GGA-PBE predicts that the (11-20) surface of InGaP2 (R-3m) (5.7 Å film) has a vacuum work function of 4.72 eV.

r2SCAN+D3(BJ) predicts that Va_Sc⁰ in ScTaS6 (Pm, monoclinic) (32-atom cell, from the pure elements) has a formation enthalpy of 7.17 eV.

GGA-PBEsol gives a neutral O vacancy in Ni2GeO4 (Fd-3m) (28-atom cell) (remark: doubtful: the moment doesn't fit the electron count, so bands are partly filled on this k-mesh) a total spin magnetic moment of the cell of 15.81 μ_B and a largest local magnetic moment (spin contribution) of 1.551 μ_B.

GGA-PBEsol gives InGa2Al3As6 (Cm) a heat of formation of -0.35 eV/atom.

PBE+D3(BJ) gives an atomically thin sheet of indium(II) telluride (P6_3/mmc, hexagonal) (3 layers) a nearest-neighbor distance averaged over all atoms of 2.815 Å, a vertical height h between the lowest and highest atoms of 23.11 Å and a mean layer spacing of 8.761 Å.

r2SCAN+D3(BJ)-ATM predicts that the (11-20) facet of InAlSbAs (P3m1, trigonal) (15.3 Å film) has a calculated direct band gap of 1.008 eV.

GGA-PBEsol gives MnFe3 (R-3m, rhombohedral) (remark: doubtful) a calculated Eg of 0.00 eV.

GGA-PBEsol predicts that Si_As in Ni2Zn2SbAs (P4mm, tetragonal) (1 in 4) has a ΔE_sub of -0.01 eV.